Simulation summary

| compound | space group | case | functional | remark | result |
|---|---|---|---|---|---|
| MnCu7 | Fm-3m | neutral vacancy on the Cu sublattice (VCu), Wyckoff 24d, x = 0, y = 0.25, z = 0.25, copper-rich growth | r²SCAN | - | energy of formation 1.1 eV |
| CeRuB2 | Pnma | (101) surface, ending in Ru over 2 Ce | r²SCAN | - | perpendicular relaxation of the outermost ruthenium atoms away from the slab's central plane -0.26 angstrom |
| Ag2GaBS4 | I-4 | Si-for-Ga substitution (SiGa) | r2SCAN with HSE06 band edges | - | charge-state transition level (1+/1-) referenced to the VBM 2.04 eV; charge-state transition level (1+/1-) under the CBM 0.78 eV |
| zircon-type ZrSiO4 | - | complex of a N-for-O substitution and an Y-for-Zr substitution (NO–YZr) | HSE | N_O–Y_Zr(+4) may not be converged; the host may rearrange around N_O–Y_Zr(+4) | metastable charge-state transition level (4+/3+) referenced to the VBM 1.53 eV; metastable charge-state transition level (4+/3+) under the CBM 4.92 eV |
| AgAlO2 | P63/mmc | interstitial Al (Al(i)) | r2SCAN with HSE06 band edges | further charges may be stable | zero-phonon line for electron capture in charge state +2 1.46 eV; Franck-Condon shift d_FC for capture of an electron by a center of charge +2 0.42 eV; avg. phonon energy (e⁻ capture at q = +2) 61 meV; S (Huang–Rhys, lower bound) for e⁻ capture at q = +2 6.9; classical activation energy for non-radiative electron capture by a centre of charge +2 0.65 eV; vertical emission energy for radiative electron capture by the +2 state 1.04 eV |
| YPd2Al | P63/mmc | (10-10) facet, terminated by YPd2 over YPd2 | r²SCAN | - | work function Φ 3.5 eV |
| FePdTeO6 | P42nm | (101) surface, ending in O over Pd, from the bulk band edges | HSE | - | VBM depth below vacuum 6.5 eV |
| In3GaP4 | P-43m | - | r2SCAN with HSE06 band edges | - | p-type pinning level above the valence band edge -0.40 eV; n-type doping limit (E_CBM − E_F) -0.63 eV |